Computed values

Compound & Space group & Case & Method & Remark & Result \\
\hline
rutile TiO2 with 2 Pb for Ti and 2 O vacancies in 8 formula units & - & lowest arrangement found, stress-free, space group Cm & DD-PBE0 on r2SCAN+rVV10 geometries & not checked against measurements; the rutile cell is probably only metastable; the rutile cell is partly reconstructed & calculated E$_{gap}$ 3.2 eV \\
Cu(111) (clean surface) & - & reaction Hf(NMe2)4 → Hf(NMe2)3* + NMe2* (Hf(NMe2)4 = tetrakis(dimethylamido)hafnium) at a full inhibitor layer of ethanethiol (bound by EtSH → C2H5S* + ½ H2; 6.1 per nm²), less one molecule per cell,, 1.48 nm² surface unit cell, gas-phase pressure of 10 Pa & transition-state theory on r2SCAN+rVV10 & not checked against measurements; from a constrained structure, not a true saddle; the final products' energy is unknown; with estimated vibrations & log10 of the net turnover frequency in s⁻¹ at 150 °C, neglecting competing reactions -27.5; log10 of the net turnover frequency in s⁻¹ at 250 °C, neglecting competing reactions -23.3; log10 of the net turnover frequency in s⁻¹ at 350 °C, neglecting competing reactions -20.4 \\
near-interface V_N, Si$_{3}$N$_{4}$ on the polar faces of GaN & - & 3.9 Å into the GaN from interface 1, the Ga face, (0001), of GaN against Si3N4, total charge +1, reaction: the N vacancy + H2 → 2 H on its cations & r²SCAN & one path at one site in one model; not checked against measurements & activation energy of the forward reaction 0.12 eV; reverse barrier 2.15 eV; reaction energy ΔE$_{r}$ (E$_{FS}$ − E$_{IS}$) -2.02 eV \\
dissociation of YCl$_{3}$(NH$_{3}$) into YCl$_{2}$(NH$_{3}$) and Cl in the gas phase & - & - & ωB97M-V//ωB97X-D3(BJ) & not checked against measurements & bond dissociation energy at 0 K 5.74 eV \\
MoO2Cl2 & Cc & - & RPBE//rev-vdW-DF2 & not checked against measurements; has imaginary modes & harmonic enthalpy of formation at 298 K from solid Mo, O$_{2}$ gas at 1 bar and Cl$_{2}$ gas at 1 bar -1.368 eV atom⁻¹ \\
Ge(OH)$_{3}$-NHGe(OH)$_{3}$ + HF/H$_{3}$O⁺ reaction (aq, Ge–N cleavage, cluster model of oxidized Ge nitride surface) & - & 3 additional explicit water molecules, 1 M preassociated etchant, associative pathway & LC-ωPBE-D3(BJ)/SMD//B3LYP-D4 & this method missed its lab check; the change with temperature is unreliable & lg(k/s⁻¹) per bond from Eyring theory at 80 °C and c(preassociated etchant) = 1 mol/L 7.4 \\
bare Co(0001) slab & - & surface Co atom (bonded to 9 Co, and to Cl of the adsorbate; 0.1 Å above the adsorbate-free surface's top heavy atom; one of 6 alike) beside intact adsorbed MoCl5, coverage = 1.19/nm2 & PBEsol ΔSCF on r2SCAN+rVV10 geometries & its lab check passed, but had no case like this; its calibration, in a metal, may not carry over; at best metastable, as a reacted form is lower; about the mean of a spin-split line & E$_{B}$(Co 2p3/2) (E$_{F}$ = 0, calibrated to one experimental line) 778.11 eV \\
HfO$_{2}$ in the polar orthorhombic phase (space group Pca2_1, No. 29) with uncompensated V_O on 3.12% of O sites & - & (001) film at 0% biaxial strain, Hf32O62 cell, uniform polarization reversal through the tetragonal structure & r2SCAN+rVV10 & this method missed its lab check; real films switch at far lower fields & homogeneous-switching coercive field from the path's steepest slope, forward 18.7 MV/cm; intrinsic coercive field from the maximum slope of the switching path, backward 18.7 MV/cm \\
fcc Cu(001) / Ru-terminated CsCl-type RuAl(001) junction & - & bottom-to-top order, 13:10 surface-cell match, maximum strain 1.7%, 15° twist between close-packed rows of successive crystals & r²SCAN & an idealized interface; a layer is distorted or partly rebuilt; a lower structure may exist & Bader charge per area on the lower Cu (positive = electron loss) -0.3 e/nm²; net Bader charge per area σ$_{Bader}$ of the upper RuAl 0.3 e/nm² \\
diamond-cubic Ge & - & copper on a lattice site, at the measured lattice, charge -3, atom: Cu with 4 Ge at 2.28 Å, part of the defect & r²SCAN & - & net Bader charge on Cu in the ground state -0.15 e \\
β-Si$_{3}$N$_{4}$ & P6$_{3}$/m & titanium interstitial, ground-state configuration in each charge state & DD-r2SCAN & the supercell may bias an open shell's anisotropy; not checked against measurements & P$_{min}$ (q = +1, E$_{F}$ at VBM), lowest principal value of the elastic dipole tensor P$_{ij}$ (P > 0 for expansion) 3.5 eV; median eigenvalue of P$_{ij}$ for q = +1 and E$_{F}$ = E$_{v}$ (positive = lattice expansion) 5.4 eV; maximum eigenvalue of the elastic dipole tensor P$_{ij}$ for q = +1 and E$_{F}$ = E$_{VBM}$ (positive = expansive) 5.4 eV \\
I in place of one Ti atom 2.2 Å below the Ti(0001) surface & - & - & rev-vdW-DF2 & magnetic, but relaxed without spin & I height above the topmost atoms of the clean surface -2.27 Å; distance of I from the ideal lattice position 0.11 Å; nearest-neighbor I–Ti distance 2.86 Å; Bader charge on I -1.29 e; largest shift in a host atom's position 0.17 Å \\
gaseous Fe(CO)(NO) & - & name: carbonyl(nitrosyl)iron & B2GP-PLYP-D3(BJ)//ωB97X-D3(BJ) & not checked against measurements & vertical electron affinity EA_v 0.94 eV; adiabatic electron affinity 1.56 eV; VDE of the anion 2.10 eV \\
reaction SiOC(CH3)(CHC(CH3)(O))* → acac* + Si* on Si-terminated NiSi2(111) & - & acac: acetylacetonate & harmonic transition-state theory on RPBE//rev-vdW-DF2 & - & log₁₀ of the forward rate constant k$_{f}$ (s⁻¹) at 200 °C 5.4; log₁₀ of the forward rate constant k$_{f}$ (s⁻¹) at 300 °C 7.0; log₁₀ of the forward rate constant k$_{f}$ (s⁻¹) at 400 °C 8.0; log10 of the reverse rate coefficient in s⁻¹ per surface site at 300 °C, for unit coverages of the reacting species 4.6 \\
gaseous S2F10 & - & name: disulfur decafluoride & ωB97M-V//ωB97X-D3(BJ) & - & AIE 11.21 eV; adiabatic electron affinity 3.29 eV \\
wurtzite-type GaN with scandium substituted on 16.7% of the cation sites & - & single-domain, fully relaxed Ga$_{40}$Sc$_{8}$N$_{48}$ supercell, one special quasi-random structure & r2SCAN+rVV10 & this method missed its lab check & piezoelectric strain coefficient d$_{33}$ 5.8 pm/V; piezoelectric strain coefficient d$_{31}$ -2.6 pm/V; piezoelectric strain coefficient d$_{15}$ -3.5 pm/V; effective piezoelectric coefficient d33,f of a clamped film along c 3.89 pm/V \\
monoclinic (P21/c) HfO2 with Lu on 3.12% of the cation sites and Nb on 3.12% of the cation sites & - & stress-free, one quasi-random Hf30LuNbO64 cell & GGA-PBEsol & not checked against measurements & shortest edge length of the pseudo-cubic unit cell 5.100 Å; length of the middle pseudocubic axis 5.177 Å; longest edge of the pseudocubic cell 5.273 Å \\
amorphous phase of In-Ga-Zn-O with 3:1:2 cation stoichiometry & - & O atom (bonded to 1 In and 2 Ga; 2.94 Å from the defect) at an O vacancy holding two H (charge +2; as one H on metal and a hydroxyl; the missing O was bonded to 1 In, 1 Ga and 2 Zn; nearest metals Zn at 1.7 Å, Ga at 2.0 Å, Zn at 2.1 Å, In at 3.0 Å and Ga at 3.4 Å) & r²SCAN & such values missed their lab check; a learned potential made the glass; includes a lasting rearrangement of the glass & ¹⁷O quadrupolar coupling constant C_Q 5.53 MHz; asymmetry η$_{Q}$ of the quadrupole coupling tensor 0.53 \\
TiCl$_{3}$ adsorbed on the Si-terminated C54-TiSi$_{2}$(111) surface precovered with 13.2 Si atoms/nm² & - & periodic surface cell of 1.36 square nanometres & rev-vdW-DF2 & the search may have missed a lower arrangement of the layer & minimum adsorbate–surface Ti–Si distance 2.69 Å; largest Ti-Cl bond length inside the adsorbate 2.25 Å \\
wurtzite ZnO & P63mc & Nb on Zn's site, charge +3, no free-carrier scattering, 1e20 defects/cm³ & r2SCAN + T-matrix and Boltzmann transport & this method missed its lab check on dopants that give free carriers; the defect's scattering is probably a little low; the change in the bonds probably reaches beyond the atoms calculated; the longest shear waves are probably too slow & average phonon-defect scattering rate at 0.5 THz 0.53 ns⁻¹; average phonon-defect scattering rate at 1 THz 5.4 ns⁻¹ \\
SiMe3F adsorbed on amorphous SiO2 with 4.1 OH per nm² & - & coverage 0.69 per nm², intact & r2SCAN+rVV10 & one small patch, and a learned potential made the glass; the surface is metastable, as it has a lower form & d$_{min}$(H···F) for O-H···F hydrogen bonds donated by the surface 1.92 Å; largest Si-F bond length change, adsorbed minus free molecule 0.036 Å \\
Sr$_{4}$Hf$_{3}$O$_{10}$ & P2$_{1}$/c & - & DD-PBE0 on r2SCAN+rVV10 geometries & the Ruddlesden-Popper cell can't hold tilts that may lower it & calculated E$_{gap}$ 6.4 eV \\
H$_{2}$(a) → 2 H(a) over Ru(0001) predosed with O to 11.8 atoms/nm² & - & periodic surface cell of 1.02 square nanometres & rev-vdW-DF2 & this method missed its lab check on clean surfaces' barriers & transition-state energy relative to the separately adsorbed products 0.47 eV; E$_{a}$,app (from the gas-phase reactant) 0.19 eV \\
monoclinic HfO$_{2}$ & - & sulfur substitutional on oxygen paired with an oxygen monovacancy, charge 0, on the O site with 3 Hf at 2.04 to 2.14 Å, atom: O with 4 Hf at 2.09 to 2.25 Å, 3.1 Å from the defect & r²SCAN & - & net Bader charge on O in the ground state -1.35 e; defect-induced change in the Bader charge on oxygen 0.00 e \\